DFT results

## O vacancy with 2 added H atoms near the amorphous Al2O3/amorphous SiO2 interface, 0.5 Å from interface 1 on the amorphous SiO2 side
r2SCAN results
remark: one site in one model; one charge is only metastable; includes a wider rearrangement of the stack; the same calculation in HSE06 missed its lab check
thermodynamic transition level ε(0/-1) relative to the valence band maximum of amorphous Al2O3: 4.83 eV